I atom loss from gaseous GaFI₂ to form GaFI was studied in r2SCAN-D4//ωB97X-D3(BJ) (remark: not checked against measurements), where its bond dissociation energy (BDE) at 0 K equals 2.80 eV.

Within rev-vdW-DF2, substrate-free 1L h-BN with one adsorbed Si atom (remark: the conduction band edge is a weakly bound state; such values missed their lab check) is found to have a (+2/+1) level's depth below the conduction band minimum of 6.05 eV, a (+1/0) level's depth below the conduction band minimum of 3.73 eV and a (0/-1) level's depth below the conduction band minimum of 0.52 eV.